{"formula": "amorphous multicomponent oxide with In, Ga and Zn cations in a mole ratio of 4:1:1", "case": "In atom (bonded to 5 O; 3.09 Å from the defect) at interstitial H (charge -1; as H on metal; nearest metals In at 1.7 Å, In at 2.1 Å, In at 3.1 Å, Ga at 3.2 Å and Ga at 3.4 Å)", "xc": "HSE06 on r²SCAN geometries", "remark": "such values missed their lab check, which had only other elements; a learned potential made the glass; usually not the lowest form at this charge", "¹¹⁵In nuclear quadrupole coupling constant (C_Q) [MHz]": 237}
{"formula": "amorphous Al2O3 surface with an OH density of 7.2 nm⁻²", "case": "reaction O-H* + WCl5 → O-WCl4* + HCl, 1.11 nm² cell, gas at 10 Pa", "xc": "transition-state theory on r²SCAN+rVV10", "remark": "not checked against measurements; one patch of a glass that a learned potential made; the slab has a lower form; with estimated vibrations", "Arrhenius activation energy for product desorption into the gas phase at 250 °C [eV]": 0.32, "log10 A (s⁻¹) for desorption of the gaseous product at 250 °C": 15.8, "log10(k_des/s⁻¹) of the gaseous product at 250 °C": 12.7}
{"formula": "gas-phase dissociative ionization e⁻ + SiMe2(NH2) → SiMe2⁺ + NH2 + 2 e⁻", "xc": "r²SCAN-D4//ωB97X-D3(BJ)", "remark": "not checked against measurements", "0 K thermochemical threshold energy [eV]": 11.07}
{"formula": "gaseous MoS3", "case": "name: molybdenum trisulfide", "xc": "r²SCAN-D4//ωB97X-D3(BJ)", "remark": "not checked against measurements; the double hybrid and the other functionals disagree", "first adiabatic ionization energy (cation relaxes to a rearranged structure) [eV]": 8.56}
{"formula": "dried amorphous SiO2, with strained, exposed Si and 1.4 free OH per nm²", "case": "reaction MoCl5 → MoCl4* + Cl* (opening one of the surface's Si-O bonds), 1.45 nm² cell, gas at 10 Pa", "xc": "transition-state theory on optB88-vdW//r²SCAN+rVV10", "remark": "r2SCAN+rVV10 missed its lab check on sticking probabilities; an upper limit; no saddle was found; one patch of a glass that a learned potential made; the slab has a lower form", "log10 of the net turnover frequency in s⁻¹ at 150 °C, neglecting competing reactions": 4.2, "log10 of the net turnover frequency in s⁻¹ at 250 °C, neglecting competing reactions": 4.1, "log10 of the net turnover frequency in s⁻¹ at 350 °C, neglecting competing reactions": 4.1, "log10 of the net turnover frequency in s⁻¹ at 450 °C, neglecting competing reactions": 4.1}
{"formula": "adsorbed TiF2 on the Si termination of C49-TiSi2(021) (indexed with a < c < b)", "xc": "r²SCAN+rVV10//rev-vdW-DF2", "remark": "the same calculation in rev-vdW-DF2 missed its lab check; the surface itself rearranges", "energy of formation from Ti(s), HF(g) and H2(g) [eV]": -4.33}
{"formula": "bare Ru(0001) surface", "case": "MoO2Cl2 adsorbed on a full inhibitor layer of pyridine (bound by pyridine → pyridine*; 2.5 per nm²), 1.57 nm² cell", "xc": "rev-vdW-DF2//r²SCAN+rVV10", "remark": "not checked against measurements; the inhibitors move aside, over an unknown barrier", "molecular E_ads, negative for exothermic adsorption [eV]": -1.87}
{"formula": "isolated Ni adatom at a close-packed step edge of Mo(110)", "xc": "r²SCAN+rVV10", "remark": "the slab's magnetism may be an artefact", "minimum Mo distance at the step's foot [Å]": 2.35, "Bader charge at the step's foot [e]": -0.47, "Hirshfeld spin moment, absolute value, at the step's foot [μ_B]": 0.01}